Formula, Symmetry, System, Theory, Remark, Result
orthorhombic H2Si, "Cmcm, orthorhombic", -, hybrid DFT (HSE06), -, calculated band gap 4.09 eV
tetragonal Nb5O9Sr2, "P4/mmm, tetragonal", "(001) slab, alt. termination", DFT (r2SCAN), -, surface energy 1.30 J/m2
ScPt2In2, P-3m1, -, DFT (r2SCAN), -, net magnetic moment 0.00 μB/atom
triclinic Al7O32ReW8, "P1, triclinic", -, r2SCAN+U, -, volume 10.2 Å³/atom
monoclinic Ba2Mg2P3, "C2/m, monoclinic", -, r2SCAN+rVV10, -, net magnetic moment 0.00 μB/atom
tetragonal Pd2PuSi2, "I4/mmm, tetragonal", -, DFT (r2SCAN), -, volume 17.3 Å³/atom
orthorhombic CuLa4Pd3, "Pmm2, orthorhombic", (111) slab, DFT (LDA), -, surface energy 0.99 J/m2
orthorhombic Ge4Zr5, "Pnma, orthorhombic", (021) slab, DFT (r2SCAN), -, surface energy 1.79 J/m2
Pb8Zr7WO24, Pm-3m, -, r2SCANh, -, calculated band gap 0.37 eV
monoclinic MoN6Zr5, "C2/m, monoclinic", -, DFT (r2SCAN), -, elongation of the equilibrium shape 1.01; flatness of the equilibrium shape 1.03; mean surface energy of the equilibrium shape 1.47 J/m²; formation energy of a 5 nm particle -1.507 eV per atom; sphericity of the equilibrium shape 0.82
monoclinic Ga2Te5, "C2/m, monoclinic", -, r2SCAN+rVV10, -, shear modulus 14 GPa; Young's modulus 35 GPa
Ni14ZnSi, I4/mmm, -, DFT (r2SCAN), -, volume 10.6 Å³/atom
cubic Co7Ge6Zr4, "Im-3m, cubic", (111) slab, DFT (r2SCAN), "on the Co side of (111), next to Co and Zr", energy of H2's fragments side by side in r2SCAN -0.66 eV
DyCr4Al8, I4/mmm, -, r2SCAN+rVV10, -, share of the equilibrium shape on {001} 1.8 %
LiSiB, F-43m, -, r2SCAN+rVV10, -, volume 10.3 Å³/atom
hexagonal Li5MgPb3, "P63/mcm, hexagonal", -, DFT (r2SCAN), -, volume 20.5 Å³/atom
monoclinic Al2MnSi, "P21/c, monoclinic", -, DFT (r2SCAN), -, bulk modulus 130 GPa
orthorhombic Ag3AsS4, "Pmn21, orthorhombic", hafnium replacing arsenic (Hf_{As}), a hydrogen-like model (on r2SCAN's band mass), a hydrogen-like estimate, "defect's acceptor level, above the valence-band top 0.12 eV; defect's deepest level, from the nearer band edge 0.12 eV"
triclinic CuInS5Zn3, "P1, triclinic", -, TASK, -, calculated band gap 2.02 eV
tetragonal Bi7Ga16MoS32, "I4, tetragonal", -, DFT (r2SCAN), -, bulk modulus 26 GPa
orthorhombic CaMgO2, "Pnma, orthorhombic", (103) slab, DFT (r2SCAN), -, surface energy 1.38 J/m2
trigonal Dy2O3, "P-3m1, trigonal", interstitial fluorine atom (F_{i}), "r2SCAN, against HSE06's band edges", 4f levels left out, "defect's donor level, below the conduction-band bottom 4.44 eV; defect's acceptor level, above the valence-band top 1.31 eV; defect's deepest level, from the nearer band edge 1.31 eV"
Ti3ZnN, Cmcm, "(001) surface, sites: 1", "RPA, on RPBE's structures", -, adsorption energy of CO in the RPA -2.29 eV
tetragonal Ge16Ni47V, "I4/mmm, tetragonal", -, DFT (PBEsol), -, formation energy -0.34 eV/atom
orthorhombic MoO6TeZn, "P21212, orthorhombic", -, hybrid DFT (HSE06), -, calculated band gap 4.13 eV
Y2In3, P4/mbm, -, DFT (r2SCAN), -, density 6.52 g/cm³; energy above competing phases 27 meV/atom; cohesive energy 3.69 eV/atom; states at Fermi level 0.53 per eV per atom
orthorhombic Pd3Ru3Ta2, "Pmmm, orthorhombic", -, DFT (r2SCAN), -, bulk modulus 265 GPa
trigonal Al35IrN36, "P3m1, trigonal", -, DFT (r2SCAN), -, density 3.61 g/cm³; energy above competing phases 64 meV/atom; cohesive energy 5.76 eV/atom
cubic IrOsSc2, "Fm-3m, cubic", -, DFT (PBEsol), -, volume 16.1 Å³/atom
orthorhombic Ca2Ga3, "Fdd2, orthorhombic", (111) slab, DFT (r2SCAN), -, surface energy 0.86 J/m2
Hf15MoO32, Cm, -, DFT (r2SCAN), -, formation energy -3.56 eV/atom
tetragonal Ga4GeSb2Se, "I-4, tetragonal", -, r2SCAN+rVV10, -, shear modulus 35 GPa; Young's modulus 88 GPa